First-principles data

## amorphous Te0.69Sb0.16Se0.15
r2SCAN+rVV10 results
remark: a learned potential made the glass; this method failed its lab check; its conductivities tend to be low
AF thermal conductivity at room temperature: 0.149 W/(m·K)
300 K thermal diffusivity: 0.128 mm²/s

## amorphous Ta0.6Ba0.2La0.1Si0.1O2.05
r2SCAN+rVV10 results
remark: a learned potential made the glass; this method failed its lab check; its conductivities tend to be low
AF thermal conductivity at room temperature: 0.563 W/(m·K)
300 K thermal diffusivity: 0.269 mm²/s

## amorphous Si0.73Zr0.2Ca0.07OxNy (N/(N+O) = 0.42)
r2SCAN+rVV10 results
remark: a learned potential made the glass; this method failed its lab check; its conductivities tend to be low
AF thermal conductivity at room temperature: 0.863 W/(m·K)
300 K thermal diffusivity: 0.429 mm²/s

## amorphous InAlOx (In:Al = 61:39)
r2SCAN+rVV10 results
remark: a learned potential made the glass; this method failed its lab check; its conductivities tend to be low
AF thermal conductivity at room temperature: 0.794 W/(m·K)
300 K thermal diffusivity: 0.324 mm²/s

## amorphous Ti0.5Ta0.3Zr0.2O2.15
r2SCAN+rVV10 results
remark: a learned potential made the glass; this method failed its lab check; its conductivities tend to be low
AF thermal conductivity at room temperature: 0.899 W/(m·K)
300 K thermal diffusivity: 0.363 mm²/s

## amorphous SiBCH (atomic ratio Si:B:C:H = 25:58:8:9, ρ = 1.872 g/cm³)
r2SCAN+rVV10 results
remark: a learned potential made the glass; this method failed its lab check; its conductivities tend to be low
AF thermal conductivity at room temperature: 0.667 W/(m·K)
300 K thermal diffusivity: 0.363 mm²/s

## amorphous Hf53La38Zr9 oxide
r2SCAN+rVV10 results
remark: a learned potential made the glass; this method failed its lab check; its conductivities tend to be low
AF thermal conductivity at room temperature: 0.783 W/(m·K)
300 K thermal diffusivity: 0.332 mm²/s

## amorphous TiHfOx (Ti:Hf = 61:39)
r2SCAN+rVV10 results
remark: a learned potential made the glass; this method failed its lab check; its conductivities tend to be low
AF thermal conductivity at room temperature: 0.967 W/(m·K)
300 K thermal diffusivity: 0.367 mm²/s

## amorphous Ge5Se63Te32
r2SCAN+rVV10 results
remark: a learned potential made the glass; this method failed its lab check; its conductivities tend to be low
AF thermal conductivity at room temperature: 0.135 W/(m·K)
300 K thermal diffusivity: 0.110 mm²/s

## amorphous Se0.51S0.26Sb0.23
r2SCAN+rVV10 results
remark: a learned potential made the glass; this method failed its lab check; its conductivities tend to be low
AF thermal conductivity at room temperature: 0.142 W/(m·K)
300 K thermal diffusivity: 0.108 mm²/s

## amorphous Zr46Sc22Hf18Al14 oxide
r2SCAN+rVV10 results
remark: a learned potential made the glass; this method failed its lab check; its conductivities tend to be low
AF thermal conductivity at room temperature: 0.986 W/(m·K)
300 K thermal diffusivity: 0.391 mm²/s

## amorphous Zr60Ti40 oxide
r2SCAN+rVV10 results
remark: a learned potential made the glass; this method failed its lab check; its conductivities tend to be low
AF thermal conductivity at room temperature: 1.06 W/(m·K)
300 K thermal diffusivity: 0.414 mm²/s

## amorphous As28Ge8Te40Se24
r2SCAN+rVV10 results
remark: a learned potential made the glass; this method failed its lab check; its conductivities tend to be low
AF thermal conductivity at room temperature: 0.129 W/(m·K)
300 K thermal diffusivity: 0.104 mm²/s

## amorphous Te0.79Ge0.21
r2SCAN+rVV10 results
remark: a learned potential made the glass; this method failed its lab check; its conductivities tend to be low
AF thermal conductivity at room temperature: 0.129 W/(m·K)
300 K thermal diffusivity: 0.112 mm²/s

## amorphous Al0.59Sr0.31Si0.1O1.4
r2SCAN+rVV10 results
remark: a learned potential made the glass; this method failed its lab check; its conductivities tend to be low
AF thermal conductivity at room temperature: 0.824 W/(m·K)
300 K thermal diffusivity: 0.401 mm²/s

## amorphous In0.5Ga0.35Zn0.09Al0.06O1.45
r2SCAN+rVV10 results
remark: a learned potential made the glass; this method failed its lab check; its conductivities tend to be low
AF thermal conductivity at room temperature: 0.745 W/(m·K)
300 K thermal diffusivity: 0.302 mm²/s

## amorphous Al0.62Y0.15Zr0.13La0.1O1.56
r2SCAN+rVV10 results
remark: a learned potential made the glass; this method failed its lab check; its conductivities tend to be low
AF thermal conductivity at room temperature: 0.976 W/(m·K)
300 K thermal diffusivity: 0.426 mm²/s

## amorphous B61C31N8 at 1.539 g/cm³
r2SCAN+rVV10 results
remark: a learned potential made the glass; this method failed its lab check; its conductivities tend to be low
AF thermal conductivity at room temperature: 1.13 W/(m·K)
300 K thermal diffusivity: 0.696 mm²/s

## amorphous SiNH (atomic ratio Si:N:H = 38:27:35, ρ = 2.098 g/cm³)
r2SCAN+rVV10 results
remark: a learned potential made the glass; this method failed its lab check; its conductivities tend to be low
AF thermal conductivity at room temperature: 0.645 W/(m·K)
300 K thermal diffusivity: 0.361 mm²/s

## amorphous Al56P24Si13La7 oxide
r2SCAN+rVV10 results
remark: a learned potential made the glass; this method failed its lab check; its conductivities tend to be low
AF thermal conductivity at room temperature: 0.916 W/(m·K)
300 K thermal diffusivity: 0.440 mm²/s

## amorphous Zr60Ta40 oxide
r2SCAN+rVV10 results
remark: a learned potential made the glass; this method failed its lab check; its conductivities tend to be low
AF thermal conductivity at room temperature: 0.889 W/(m·K)
300 K thermal diffusivity: 0.362 mm²/s

## amorphous Ta0.8Y0.14Zr0.06Ox
r2SCAN+rVV10 results
remark: a learned potential made the glass; this method failed its lab check; its conductivities tend to be low
AF thermal conductivity at room temperature: 0.673 W/(m·K)
300 K thermal diffusivity: 0.305 mm²/s

## amorphous La0.59Si0.3Zr0.11O1.71
r2SCAN+rVV10 results
remark: a learned potential made the glass; this method failed its lab check; its conductivities tend to be low
AF thermal conductivity at room temperature: 0.666 W/(m·K)
300 K thermal diffusivity: 0.319 mm²/s

## amorphous Si34Ge33Se33
r2SCAN+rVV10 results
remark: a learned potential made the glass; this method failed its lab check; its conductivities tend to be low
AF thermal conductivity at room temperature: 0.241 W/(m·K)
300 K thermal diffusivity: 0.161 mm²/s

## amorphous Se0.52As0.35Ge0.13
r2SCAN+rVV10 results
remark: a learned potential made the glass; this method failed its lab check; its conductivities tend to be low
AF thermal conductivity at room temperature: 0.142 W/(m·K)
300 K thermal diffusivity: 0.106 mm²/s

## amorphous Zn80Si20 oxide
r2SCAN+rVV10 results
remark: a learned potential made the glass; this method failed its lab check; its conductivities tend to be low
AF thermal conductivity at room temperature: 0.696 W/(m·K)
300 K thermal diffusivity: 0.270 mm²/s

## amorphous Sb0.36Ge0.28S0.19Te0.17
r2SCAN+rVV10 results
remark: a learned potential made the glass; this method failed its lab check; its conductivities tend to be low
AF thermal conductivity at room temperature: 0.164 W/(m·K)
300 K thermal diffusivity: 0.122 mm²/s

## amorphous La0.59Hf0.29Al0.12O1.65
r2SCAN+rVV10 results
remark: a learned potential made the glass; this method failed its lab check; its conductivities tend to be low
AF thermal conductivity at room temperature: 0.739 W/(m·K)
300 K thermal diffusivity: 0.334 mm²/s

## amorphous Ta0.94Al0.06Ox
r2SCAN+rVV10 results
remark: a learned potential made the glass; this method failed its lab check; its conductivities tend to be low
AF thermal conductivity at room temperature: 0.695 W/(m·K)
300 K thermal diffusivity: 0.318 mm²/s

## amorphous Hf62Ti38 oxide
r2SCAN+rVV10 results
remark: a learned potential made the glass; this method failed its lab check; its conductivities tend to be low
AF thermal conductivity at room temperature: 0.858 W/(m·K)
300 K thermal diffusivity: 0.335 mm²/s

## amorphous Ge32Si33Te35
r2SCAN+rVV10 results
remark: a learned potential made the glass; this method failed its lab check; its conductivities tend to be low
AF thermal conductivity at room temperature: 0.177 W/(m·K)
300 K thermal diffusivity: 0.130 mm²/s

## amorphous Sn56Mg23Zn16W5 oxide
r2SCAN+rVV10 results
remark: a learned potential made the glass; this method failed its lab check; its conductivities tend to be low
AF thermal conductivity at room temperature: 0.789 W/(m·K)
300 K thermal diffusivity: 0.316 mm²/s